compound; case; functional; remark; core-level Rh 3d5/2 binding energy (from the Fermi level, calibrated to one measured line) [eV]; core-level Rh 3d5/2 binding-energy shift (relative to the substrate's own line) [eV]
adsorbate-free Rh (111) facet; "surface Rh atom (bonded to 9 Rh, and to N of the adsorbate; 0.2 Å above the adsorbate-free surface's top heavy atom) beside intact adsorbed NF3, adsorbed at a surface density of 1.01 × 10¹⁴ per cm²"; RPBE ΔSCF on r2SCAN+rVV10 geometries; "its lab check passed, but had no case like this; at best metastable, as a reacted form is lower"; 307.25; 0.03